Computed values

compound; space group; functional; reciprocal of the direction-averaged inverse hole effective mass [m_e]
GaKPo₂; I4/mcm, tetragonal; r2SCAN+D3(BJ)-ATM; 0.501